Compound	Symmetry	System	Theory	Result
Cr2V2O2(BO4)(PO4)	C2	-	r²SCANh	largest atomic moment 2.33 μB; magnetisation 0.00 T; lead of parallel spins over the best other order -212 meV per magnetic atom
B1 Cr3 Fe3 Ga2	P6̄2m	double counting: fixed, bands: r2scan, kelvin: 600	r²SCAN+DMFT at 600 K with a fixed double counting, paramagnetic	paramagnet's gap by DMFT 0.0 eV; lasting local moment by DMFT 1.67 μB; instantaneous local moment by DMFT 2.6 μB
Ga2 Ge1 O8 Si1 Sr1	P2₁/c	-	DD-RSH-CAM with spin-orbit coupling	theoretical excess of the least direct gap over the band gap by DD-RSH-CAM 0.00 eV
rutile-type RuO₂	-	-	r²SCAN	magnetic moment 0.0 μB/atom